Calculated properties

[PBEsol] wurtzite AlN with Mg and Hf substituting for 25% and 25% of all cations, respectively, and confined to every second (0001) plane, Al24Mg12Hf12N48 cell at its equilibrium lattice parameters: longitudinal acoustic velocity along c (open circuit) = 6.41 km/s
[r2SCAN] amorphous InGaZnO4 (cooled at 3 K/ps), O vacancy holding one H (charge 0; as H on metal; the missing O was bonded to 1 In, 1 Ga and 1 Zn; nearest metals Ga at 2.0 Å, In at 2.0 Å, Zn at 2.1 Å, Zn at 2.8 Å and Ga at 3.0 Å) (remark: not checked against measurements; a learned potential made the glass; it may ionize in a larger cell; this form is never the stable one in HSE06): standard deviation σ of the entire In, Ga and H hyperfine pattern in ESR = 172.3 mT, square root of the second central moment of the full EPR spectrum due to In, Ga and H hyperfine interactions without the nucleus contributing most = 68.0 mT, effective fraction of the ~170-atom cell over which the spin is delocalised (participation ratio) = 0.053
[B2GP-PLYP-D3(BJ)//ωB97X-D3(BJ)] the gas-phase dissociative electron attachment e⁻ + InCl2Br → InCl2 + Br⁻ (remark: not checked against measurements): 0 K thermochemical limit for the reaction = -0.08 eV
[rev-vdW-DF2] bond cleavage in Ta(NH3)F2* yielding Ta(NH3)F* + F* on ε-TaN(10-11) terminated by N atoms (remark: this method missed its lab check): activation energy from the adsorbed reactant = 0.92 eV
[transition-state theory on HSE06-D3(BJ)//r2SCAN+rVV10] Si(100)-(2×1):H with one H per dimer atom, reaction Si-H* + SiH2I2 → Si-I* + SiH3I, 1.18 nm² supercell, gas pressure 10 Pa (remark: r2SCAN+rVV10 missed its lab check on sticking probabilities): Ea(from adsorbed state, 250 °C) in the Arrhenius rate law = 1.34 eV, log k (base 10, k in s⁻¹) for the surface reaction from the adsorbed state at 250 °C = 0.2, log10 of the back-reaction rate constant in s⁻¹ at 250 °C = -1.9, log10 of the reaction probability per impingement at T = 250 °C = -11.8
[r2SCAN ΔSCF on r2SCAN+rVV10 geometries] dried amorphous SiO2, with strained, exposed Si and 1.4 free OH per nm², C atom (bonded to 3 C) of intact adsorbed benzaldehyde, coverage 0.69 per nm² (remark: not checked against measurements; one small patch, and a learned potential made the glass; the surface is metastable, as it has a lower form; at best metastable, as a reacted form is lower): core-level C 1s binding-energy shift (relative to C bonded to 3 C in gaseous benzaldehyde) = 0.83 eV, initial-state part of the C 1s shift (relative to C bonded to 3 C in gaseous benzaldehyde) = 1.50 eV, final-state (screening) part of the C 1s shift (relative to C bonded to 3 C in gaseous benzaldehyde) = -0.67 eV
[HSE06 + Boltzmann transport with a constant mean free path] Bi5Cu4S10 (space group C2/m), r2SCAN-optimized geometry with lattice parameters b < c < a (remark: the same calculation in r2SCAN missed its lab check; so anisotropic that a polycrystal's value can lie far from the mean): apparent Hall density at T = 295 K based on the magnitude of the average RH = 0.252 ×10²² cm⁻³, Hall mobility at 295 K divided by the mean free path in nm = 3.54 cm² V⁻¹ s⁻¹
[r2SCAN-D4//ωB97X-D3(BJ)] reaction Ga(NH3)(g) + e⁻ → Ga⁺(g) + NH3(g) + 2e⁻ (remark: not checked against measurements): 0 K thermochemical limit for the reaction = 6.59 eV